Computed values

We ran r²SCAN on the lanthanum rhodium oxide La6RhO12 (R-3) and found that its volume per atom is 16.0 Å³/atom.
We ran r²SCAN on intermetallic ZrCoGa2 (I4mm) and found that its shortest Co–Ga bond length is 2.42 Å, its shortest Zr–Co bond length is 2.66 Å and its shortest Zr–Ga bond length is 2.79 Å.
When the thallium thulium bismuth telluride Tl3TmBi2Te6 (C2/m) is calculated with r2SCAN+rVV10, the electron effective mass along a direction 11° from [10−1] is 0.12 m_e, the electron mass parallel to the b-axis is 0.56 m_e and the electron effective mass along a direction 16° from [101] is 0.68 m_e.
We ran r²SCAN on La4Mg5Co2 (P2/m) and found that its electronic density of states at the Fermi level N(E_F) is 0.76 per eV per atom.
We ran r²SCAN on intermetallic ThPtGa (P-62m) and found that its N(E_F) with SOC is 0.32 per eV per atom.
When Li3SnSiO7B (P2_1/m) is calculated with r²SCAN, the number of 5s electrons per tin atom in filled states is 0.6, the tin 5s band centre (filled states only, valence band top at zero) is -6.78 eV, the number of 5p electrons per tin atom in filled states is 0.9, the tin 5p band centre (filled states only, valence band top at zero) is -4.36 eV, the number of 3p electrons per silicon atom in filled states is 0.9 and the silicon 3p band centre (filled states only, valence band top at zero) is -4.13 eV.
We ran r2SCAN+U on KCoS2O8 (C2/m) and found that its splitting between the top valence band and the next same-spin band is 0.07 eV.
We ran r2SCAN+U+rVV10 on CsLiMnI4 (P21/m) and found that its Bader volume averaged over Cs sites is 41.3 Å3, its Bader volume averaged over Li sites is 4.4 Å3, its Bader volume averaged over Mn sites is 16.0 Å3 and its Bader volume averaged over I sites is 53.9 Å3.
We ran r²SCAN on intermetallic CaPd9Bi2 (P4/mmm) and found that its principal component of the electric field gradient at the calcium site is 0.75 ×10²¹ V/m², its quadrupole asymmetry parameter for calcium is 0.00, its Ca quadrupolar coupling constant C_Q (absolute value) is 0.739 MHz, its max. NQR freq. (Ca) is 0.158 MHz, its principal component of the electric field gradient at the bismuth site is -0.42 ×10²¹ V/m² and its quadrupole asymmetry parameter for bismuth is 0.00.
When the copper nickel fluoride CuNi2F6 (P4_2/mnm) is calculated with r2SCAN+U (remark: elastically unstable), the C11 is 119 GPa, the C12 is 97.3 GPa, the C13 is 103 GPa, the C33 is 207 GPa, the C44 is -27.6 GPa and the C66 is 103 GPa.
When the scandium platinum zinc silicide Sc3PtZn3Si2 (P-62m) is calculated with r²SCAN (remark: metallic, and in good metals electrons carry most of the heat), the electronic part of the thermal conductivity at 300 K derived from the electrical resistivity via the W–F law is 17 W m-1 K-1, the B/G is 1.99, the speed of longitudinal sound waves is 5.42 km s⁻¹, the transverse wave speed c_T is 2.98 km s⁻¹, the Debye sound velocity v_D is 3.32 km s⁻¹, the characteristic Debye temperature Θ is 386 K and the κ_min is 0.96 W m-1 K-1.
We ran r²SCAN on the calcium rhodium iridium arsenide Ca2RhIr3As4 (P-4m2) and found that its L* (CIELAB colour) is 75, its color coordinate a* is 3, its colour coordinate b* is 9 and its CIELAB chroma is 9.
When VSe2F5 (P-1) is calculated with r2SCAN+U+rVV10, the C45 is 0.4 GPa, the C46 is -0.3 GPa and the C56 is 15.7 GPa.
We ran r2SCAN+rVV10 on C12H16F6N2O4V2 (P-1) and found that its bulk modulus B_0 is 32 GPa.
We ran r2SCAN+rVV10 on the yttrium plutonium iodide YPuI4 (P2/m) and found that its site-projected magnetic moment of Y is 0.30 Bohr magnetons and its site-projected magnetic moment of Pu is 5.50 Bohr magnetons.
When Ga3Zr6C2N (C2/m) is calculated with r²SCAN, the Bader volume averaged over Zr sites is 13.9 Å3, the Bader volume averaged over Ga sites is 24.6 Å3, the Bader volume averaged over C sites is 14.4 Å3 and the Bader volume averaged over N sites is 12.7 Å3.